Task: estimate the ωB97M-V/SMD//B3LYP-D4 result for the aqueous cleavage of the Hf-O bond of Hf(OH)3-OSi(OH)3 (a cluster model of a silicate of Hf) by water (3 further explicit waters, in pure water, hydrolysis) (remark: this method missed its lab check; includes the metal's uptake of water; the metal may hold too few waters; forms with a further bridge, which can be much lower, were left out).
Answer: electronic energy change on forming the reactant complex from the isolated reactants -122.8 kJ/mol, electronic energy of the Hf–O bond-breaking TS with respect to the isolated reactants -65.7 kJ/mol and electronic energy of the product complex relative to the isolated reactants -95.3 kJ/mol

Task: estimate the B2GP-PLYP-D3(BJ)//ωB97X-D3(BJ) result for the gas-phase dissociative ionization e⁻ + GeH2Et → GeHEt + H⁺ + 2 e⁻ (remark: not checked against measurements).
Answer: thermochemical threshold Eth(0 K) 15.92 eV

Task: estimate the HSE06 on r²SCAN geometries result for an O atom (bonded to 2 In and 2 Zn; 3.26 Å from the defect) at an O vacancy (charge +2; the missing O was bonded to 2 In and 2 Zn; nearest metals Zn at 2.3 Å, In at 2.6 Å, Zn at 2.8 Å, In at 2.8 Å and Ga at 3.1 Å) in non-crystalline In–Ga–Zn oxide with [In]:[Ga]:[Zn] = 5:1:3 (remark: such values missed their lab check; a learned potential made the glass; includes a lasting rearrangement of the glass).
Answer: C_Q (e²qQ/h) of ¹⁷O 3.34 MHz

Task: estimate the transition-state theory on optB88-vdW//r²SCAN+rVV10 result for tetrakis(dimethylamido)hafnium adsorbed on a full inhibitor layer of acetic acid (bound by AcOH + OH* → C2H3O2* + H2O; 3.9 per nm²), less one molecule per cell, on a-Ta2O5 (4.7 OH/nm²) (surface cell area 1.27 nm², p = 10 Pa) (remark: not checked against measurements; one patch of a glass that a learned potential made; the slab has a lower form; with estimated vibrations).
Answer: log10(θ) at adsorption-desorption equilibrium for the intact molecule, 250 °C, reactions ignored -5.8

Task: estimate the r²SCAN result for an isolated 1.1 nm thick (100) slab of cobalt monosilicide (P213, No. 198) (slab of 20 atomic layers ending in Co/Si on each side, both truncated 0.87 Å above the next Co/Si plane, 300 K, current flow along the in-plane <100> axis of higher conductance, resolved by atomic-sphere projection) (remark: magnetic here, unlike the bulk, perhaps spuriously; functionals differ widely on its moments).
Answer: ballistic conductance projected onto layer 7 from the top (Si), normalised to the total 0.7 %, ballistic conductance projected onto layer 8 from the top (Co), normalised to the total 6.7 %, ballistic conductance projected onto layer 9 from the top (Co), normalised to the total 7.2 %, ballistic conductance projected onto layer 10 from the top (Si), normalised to the total 0.3 %, ballistic conductance projected onto layer 11 from the top (Si), normalised to the total 0.5 % and ballistic conductance projected onto layer 12 from the top (Co), normalised to the total 7.7 %

Task: estimate the PBEsol ΔSCF on r²SCAN+rVV10 geometries result for a Ga atom (bonded to 3 C, and to N of the surface) of intact adsorbed GaEt3 on amorphous Si3N4 (NH2: 4.3 nm⁻², NH: 4.3 nm⁻²) (areal coverage of 0.86 per square nanometer) (remark: not checked against measurements; one small patch, and a learned potential made the glass; the surface is metastable, as it has a lower form).
Answer: core-level Ga 2p3/2 binding-energy shift (relative to Ga bonded to 3 C in gaseous GaEt3) -2.74 eV

Task: estimate the RPBE on rescaled r²SCAN geometries result for an additional O atom in a-Ti42Si8N50 (energetically most favourable site in one cell, with titanium neighbours 1.97, 2.01, 2.14 and 2.20 Å away, ZPVE omitted) (remark: not checked against measurements; a learned potential made the glass).
Answer: lowest site solution energy per atom referenced to gaseous O2 in its triplet state -3.86 eV

Q: What does RPBE//r²SCAN+rVV10 give for the reaction SnH4(g) → SnH3* + H* (dissociative adsorption) at the two atoms of one dimer (bare Si and bare Si) on bare silicon (001) wafer surface, 2×1 reconstructed (2.36 nm² slab cell) (remark: r2SCAN+rVV10 missed its lab check on barriers; a barrierless path may exist)?
A: The transition-state energy relative to the adsorbed state is 0.03 eV, the TS energy vs. separated reactants is -0.18 eV and the reverse activation barrier Ea(rev) is 1.75 eV.

Task: estimate the ωB97M-V//r²SCAN+rVV10 result for the reaction Cr* + TiCl4(g) → [1 Ti in Cr's place, with 1 Cl adsorbed]* + CrCl3(g) at a top Cr atom (originally bonded to 5 O) on (01-12)-oriented Cr2O3 with a clean surface (lateral cell area of 1.32 nm²) (remark: not checked against measurements).
Answer: reaction energy ΔE of the surface conversion -0.17 eV

Task: estimate the r²SCAN+rVV10 with HSE06 band edges result for Na_Cd in wurtzite cadmium sulphide (remark: this method missed its lab check).
Answer: q_max (stable charge states) 1 e and q_min (lowest stable charge state) -1 e

Task: estimate the HSE06 result for a Si dangling bond (backed by two Si and one O) near the interface of SiO2 on Si(001) under 1.5% biaxial tension (0.8 Å into the Si from interface 2) (remark: one site in one model).
Answer: net spin magnetic moment in charge state +1 0.00 Bohr magnetons, distance from the Si atom to its nearest bonded neighbor, O, in the +1 charge state 1.592 angstrom and intrinsic atomic orbital (IAO) partial charge of Si in charge state +1 0.88 e

Task: estimate the harmonic transition-state theory on RPBE//rev-vdW-DF2 result for the transfer of SiCl3 from adsorbed cyclo[CH(SiCl3)CHCHCHCH] to the Si-terminated (112) face of tetragonal MoSi2 to leave adsorbed Cp (remark: the surface itself rearranges; the saddle is mainly another motion than the bond's breaking).
Answer: lg(k_rev/s⁻¹) at 300 °C, site-normalised, unit coverages -2.4